Computed values

When CH3CH2OH adsorbed on Mo(110) precovered with 2.3 acac per nm² (1.75 nm² cell, acac: acetylacetonate) is calculated with rev-vdW-DF2 (remark: the layer has a lower arrangement that the search missed), the smallest bond length between O of the adsorbate and Mo of the surface is 2.29 Å, the r(C–H) within the adsorbate is 1.10 Å, the C–C bond distance in the adsorbate is 1.51 Å, the r(C–O) within the adsorbate is 1.46 Å and the r(O–H) within the adsorbate is 1.00 Å.